## amorphous SiO2 surface bearing 4.1 OH groups per nm², reaction Si(OH)(OtBu)3 → C12H27O4Si* + H* (by O-H scission; Si(OH)(OtBu)3 = tris(tert-butoxy)(hydroxy)silane) at a full inhibitor layer of (dimethylamino)trimethylsilane (bound by SiMe3(NMe2) + H* → SiC3H9* + C2H7N; 2.8 per nm²), less one molecule per cell,, 1.45 nm² cell, gas at 10 Pa
transition-state theory on r2SCAN+rVV10 results
remark: not checked against measurements; one patch of a glass that a learned potential made; the slab has a lower form; with estimated vibrations
log10(A / s⁻¹) for the reaction from the adsorbed state at 250 °C: 12.0
decadic logarithm of the rate coefficient in s⁻¹ for reaction out of the adsorbed state at 250 °C: -3.3

## β-Si3N4(0001) with 6.0 OH and 6.0 NH per nm², carrying the product of Ru(chd)(CO)3 → Ru(chd)(CO)2* + CO, reaction Ru(chd)(CO)2* + H2 → RuH(CO)2(chd·H)* (and then RuC8H10O2 leaves to the gas), 1.50 nm² cell, gas at 10 Pa
transition-state theory on optB88-vdW//r2SCAN+rVV10 results
remark: not checked against measurements; a higher saddle may lie on the way; a lower path may exist; an unconfirmed saddle; the adsorbed and transition states count from slightly different forms of the surface; the reference surface relaxed to a lower form; the saddle may be that of another motion; the slab has a lower form; with estimated vibrations
decadic logarithm of the rate coefficient in s⁻¹ for reaction out of the adsorbed state at 250 °C: 1.4

## amorphous MoO3, OH coverage 4.1 nm⁻² (native MoOx model), reaction [C2H5O]* + MoO2Cl2 → Cl* + [C2H5O]MoO2Cl at a full inhibitor layer of ethanol (bound by EtOH + OH* → C2H5O* + H2O; 3.4 per nm²), less one molecule per cell,, 1.46 nm² cell, gas at 10 Pa
transition-state theory on optB88-vdW//r2SCAN+rVV10 results
remark: not checked against measurements; from a constrained structure, not a true saddle; in the adsorbed product the ligand only bridges to the surface; one patch of a glass that a learned potential made; the constraint may raise the top; the products lie above the transition state; with estimated vibrations
log10 of the net rate per site in s⁻¹ at 250 °C, for this reaction in the absence of competing ones: 2.5
log10 of the net rate per site in s⁻¹ at 400 °C, for this reaction in the absence of competing ones: 1.9
log10 of the net rate per site in s⁻¹ at 550 °C, for this reaction in the absence of competing ones: 1.4

## aminated m-HfO2(001) (3.8 μ-NH2 and 3.8 μ-OH per nm²), MoO2Cl2 adsorbed, 1.06 nm² cell
r2SCAN+rVV10 results
remark: the slab has a lower form
change in the surface-normal dipole moment per cell on adsorption, positive if its positive end is on the vacuum side: -0.71 e Å
ZPVE contribution to the adsorption energy: 0.04 eV
entropy of adsorption in the harmonic approximation at 250 °C and 1 bar: -191 J/(mol K)

## bare tungsten(110), inhibitor layer of pinacolborane (bound by HBpin → BC6H12O2* + ½ H2), 1.48 nm² cell, 0.7 molecules per nm²
r2SCAN+rVV10 results
mean qB of the largest adsorbed fragment of each molecule: -0.56 e

## bare TiN(100) slab, bis(ethylcyclopentadienyl)manganese adsorbed, 1.16 nm² cell
transition-state theory on r2SCAN+rVV10 results
remark: not checked against measurements; crowded by its periodic images; the adsorbed molecule has a nearly broken bond; the gas's spin state is unsure
molecular desorption activation energy from the local Arrhenius slope at 250 °C: 1.75 eV
log10 A (s⁻¹), molecular desorption, 250 °C: 20.2
log10 of the rate coefficient for molecular desorption in s⁻¹ at 150 °C: -0.7
log10 of the rate coefficient for molecular desorption in s⁻¹ at 250 °C: 3.3
log10 of the rate coefficient for molecular desorption in s⁻¹ at 350 °C: 6.0
log10 of the rate coefficient for molecular desorption in s⁻¹ at 450 °C: 7.9

## AlN(0001) with 0.75 ML NH2 + 0.25 ML NH3 on the surface Al atoms, reaction N-H* + HfCp(NMe2)3 → N-Hf(C5H5)(NMe2)2* + HNMe2 (HfCp(NMe2)3 = (cyclopentadienyl)tris(dimethylamido)hafnium), 1.00 nm² cell
rev-vdW-DF2//r2SCAN+rVV10 results
remark: not checked against measurements; the polar slab has an unscreened field
net reaction energy with reactants and products at infinite separation: 0.22 eV

## bare copper(111), reaction HfCl4 → HfCl3* + Cl* at a full inhibitor layer of isopropanol (bound by iPrOH → C3H7O* + ½ H2; 3.4 per nm²), 1.48 nm² cell
r2SCAN+rVV10 results
remark: not checked against measurements; includes a rearrangement of the surface; the inhibitors move aside, over an unknown barrier; the top may be a constrained point on the way into the layer
transition-state energy relative to the separated reactants: -0.23 eV
ΔETS = ETS(with inhibitor) − ETS(without inhibitor), best site on each surface: 0.88 eV

## bare ruthenium(0001), RuO4 adsorbed on a full inhibitor layer of octylphosphonic acid (bound by OctPO3H2 → PC8H18O3* + ½ H2; 5.7 per nm²), less one molecule per cell,, 1.57 nm² cell
transition-state theory on optB88-vdW//r2SCAN+rVV10 results
remark: not checked against measurements; the adsorbed precursor is ionized, so this holds only at about one per cell; the reference layer relaxed to a lower form; with estimated vibrations
molecular desorption activation energy from the local Arrhenius slope at 250 °C: 1.36 eV
log10 of the rate coefficient for molecular desorption in s⁻¹ at 150 °C: -0.8
log10 of the rate coefficient for molecular desorption in s⁻¹ at 250 °C: 2.3
log10 of the rate coefficient for molecular desorption in s⁻¹ at 350 °C: 4.4

## hydroxylated hexagonal La2O3(0001) (10.0 OH/nm²), reaction O-H* + HfCl4 → O-HfCl3* + HCl, 1.20 nm² cell, gas at 10 Pa
transition-state theory on optB88-vdW//r2SCAN+rVV10 results
remark: r2SCAN+rVV10 missed its lab check on sticking probabilities; a higher saddle may lie on the way; includes a rearrangement of the surface; other bonds change too; the saddle may be that of another motion; the slab has a lower form; the surface has many forms, and lower ones may exist
decadic logarithm of the rate coefficient in s⁻¹ for reaction out of the adsorbed state at 250 °C: 2.4

## H/Ge(100)-(2×1) at one H per dimer atom, reaction Ge-H* + MoF6 → Ge-MoF5* + HF, 1.28 nm² cell, gas at 10 Pa
transition-state theory on optB88-vdW//r2SCAN+rVV10 results
remark: r2SCAN+rVV10 missed its lab check on sticking probabilities; an electron probably moves on adsorption; the path was followed in a higher electronic state; with estimated vibrations
decadic logarithm of the rate coefficient in s⁻¹ for reaction out of the adsorbed state at 250 °C: -3.9

## bare platinum(111), MoO2Cl2 adsorbed on a full inhibitor layer of pyridine (bound by pyridine → C5H4N* + ½ H2; 4.2 per nm²), less one molecule per cell,, 1.67 nm² cell
rev-vdW-DF2//r2SCAN+rVV10 results
remark: not checked against measurements
molecular adsorption energy (negative if bound): -1.20 eV